First-principles data

crystal; space group; system; method; result; observed
O5SiSr3; P4/ncc; -; r²SCAN; "density 4.72 g cm⁻³; energy relative to the most stable decomposition products 6 meV per atom; cohesive energy of the solid 5.91 eV atom⁻¹"; -
BiCrO3; R3c; -; r²SCAN+U; "density 8.58 g cm⁻³; energy relative to the most stable decomposition products 18 meV per atom"; BiCrO3 (perovskite, C2/c): density 8.715 g/cm³ (from unit-cell volume)
Ca2Cu9Au; Pmm2; -; r²SCAN; "density 7.66 g cm⁻³; cohesive energy of the solid 3.72 eV atom⁻¹; density of states at the Fermi energy 0.344 per eV per atom"; -
ordered Zr0.25Ti0.75O2; P-4m2; spin-restricted; r²SCAN; "density 4.14 g cm⁻³; cohesive energy of the solid 6.94 eV atom⁻¹"; -
GePbSnTe3; Cm; -; r²SCAN; "density 6.68 g cm⁻³; energy relative to the most stable decomposition products 32 meV per atom; cohesive energy of the solid 3.04 eV atom⁻¹"; -
AgAl2NaO4; P21; -; r²SCAN+rVV10; "density 4.17 g cm⁻³; energy relative to the most stable decomposition products 54 meV per atom; cohesive energy of the solid 5.38 eV atom⁻¹"; -
BaIr2Ra6Te2; P-3m1; -; r²SCAN+rVV10; "density 6.86 g cm⁻³; energy relative to the most stable decomposition products 149 meV per atom; cohesive energy of the solid 3.63 eV atom⁻¹; density of states at the Fermi energy 0.71 per eV per atom"; -
AsGa2LiSe2; I-4m2; -; r²SCAN+rVV10; "density 4.62 g cm⁻³; energy relative to the most stable decomposition products 18 meV per atom; cohesive energy of the solid 3.52 eV atom⁻¹"; -